Computed values

| crystal | symmetry | theory | result |
|---|---|---|---|
| ThBi2 | P4/nmm | r²SCAN+rVV10 | density ρ 11.30 g/cm^3; E_compound − E_competing phases -55 meV per atom; E_coh 4.47 eV/atom; density of states at the Fermi level 0.35 per eV per atom |
| Na4YNbO6 | C2 | GGA-PBEsol | density ρ 4.08 g/cm^3; E_compound − E_competing phases 2 meV per atom |